First-principles data

Calculations on CdMgS2 (Pmn21, no. 31) (+1.2% uniaxial deformation along [001]) with optB88-vdW yield a theoretical smallest direct gap of 1.859 eV.
Calculations on Cs2PtH4 (I4/mmm) with GGA-PBEsol yield a static permittivity of 6.
Calculations on SrAuZn2Ge (I4mm) with MS2 (remark: doubtful: it includes the strain energy of another functional's geometry) yield an energy of formation of -0.5 eV per atom.
With r²SCAN, we obtain for Sr3Mg3N2Sb2 (Fmmm, no. 69) an energy of formation of -0.9 eV per atom.
With PET-OMat-S (machine-learned potential), we obtain for Pd2AlSn3 (Pn-3m) a volume of 22 Å³ per atom.
Calculations on CaPtAu2 (P4/mmm, no. 123) with BLYP yield a density of states within about 0.2 eV of the Fermi level of 0.257 states/eV per atom, a mean Fermi velocity of 7.740 10⁵ m/s, a Drude plasma energy (mean over directions) of 5.236 eV, a Drude plasma energy (in the basal plane) of 5.529 eV, a Drude plasma energy (along c) of 4.595 eV and a resistivity times mean free path, ρλ (mean over directions) of 19.18 10⁻¹⁶ Ω m².
Calculations on aluminum vanadate (Fd-3m, no. 227) with DD-RSH-CAM yield a theoretical band gap of 6.2 eV.
With DD-r2SCANH, we obtain for Pb4SnSe3Te2 (R3m, no. 160) (remark: doubtful: the cells may differ in a second way, such as a distortion that only some of them made, so their differences needn't come from the stated change) a theoretical smallest direct gap of 0.793 eV.
With r²SCAN, we obtain for V2PdSi2 (Immm) a density of states within about 0.2 eV of the Fermi level of 0.585 states/eV per atom.
Calculations on InGaSSe (R3m, no. 160) (biaxially strained by -2% in the (0001) plane) with rev-vdW-DF2 yield a volume of 25 Å³ per atom.
With GGA-PBEsol, we obtain for CsRbMg3SiAs4 (P2, no. 3) (shear strain of +4.5% between the [010] and [100] directions) (remark: doubtful) a mean electronic relative permittivity of 7.575 and a long-wavelength refractive index (mean over directions) of 2.752.
Calculations on TiPt5P (P4/mmm, no. 123) (shear strain of +2.25% between the [110] and [001] directions) with r²SCAN yield a lowest optical phonon at the zone centre (negative if imaginary) of 69.44 cm⁻¹.
With MACE-MPA-0 (machine-learned potential), we obtain for Hf3Fe2Ni (P4/mmm, no. 123) (+1% uniaxial deformation along [100]) (remark: without LO-TO splitting) a top optical phonon of 197 cm⁻¹.
With HSE, we obtain for SnGeSiO6 (P312) (-4.5% biaxial strain in the (0001) plane) a theoretical smallest direct gap of 5.244 eV, an energy relative to the unstrained cell of 71.02 meV/atom and a mean in-plane stress, positive in tension of -27.93 GPa.
Calculations on BeZnSnPbAs4 (I-4, no. 82) with r²SCAN yield a density of 5.978 g/cm³, a mean distance to the nearest neighbour of 2.398 Å, a lattice constant a of 5.778 Å, a lattice constant c of 11.65 Å, a mean distance from Sn to its 4 nearest neighbours of 2.620 Å and a mean distance from Pb to its 4 nearest neighbours of 2.722 Å.
Calculations on RbK2ScCl6 (R-3) (+0.5% uniaxial strain along [11-20]) with r²SCAN yield a static permittivity of 6.
With r²SCAN, we obtain for Cs3KS2 (P-4m2, no. 115) a lowest optical phonon at the zone centre (negative if imaginary) of 37.92 cm⁻¹, a mean lattice thermal conductivity at 300 K of 0.610 W/(m K), a lattice thermal conductivity across the c axis at 300 K of 0.631 W/(m K), a lattice thermal conductivity along the c axis at 300 K of 0.567 W/(m K) and a mean lattice thermal conductivity at 300 K with a single isotope of each element of 0.610 W/(m K).
Calculations on Sb4Se3 (R-3m) (+2% uniaxial strain along [1-100]) with rVV10 yield an energy relative to the unstrained cell of 1.961 meV/atom and a uniaxial stress, positive in tension of 1.058 GPa.
With optB88-vdW, we obtain for NbPt2 (Immm) (on the lattice of NbCo2) a density of states within about 0.2 eV of the Fermi level of 0.500 states/eV per atom and a mean Fermi velocity of 6.354 10⁵ m/s.
Calculations on YAgTe2 (P2/m, no. 10) with GGA-PBEsol yield a volume of 30 Å³ per atom.
With LAK, we obtain for ZrSnSe2Te2 (P3m1, no. 156) (remark: doubtful: it includes the strain energy of another functional's geometry) an energy of formation of -0.7 eV per atom.
With r2SCAN+D3(BJ)-ATM, we obtain for Hf2TiSSe5 (Cm, no. 8) a volume of 24 Å³ per atom.
Calculations on AlZr2Sn (I4/mmm, no. 139) with r2SCAN+SOC yield a density of states within about 0.2 eV of the Fermi level of 0.539 states/eV per atom and a mean Fermi velocity of 6.066 10⁵ m/s.
With GGA-PBEsol, we obtain for ilmenite-type zinc metatitanate a lowest optical phonon at the zone centre (negative if imaginary) of 135.1 cm⁻¹.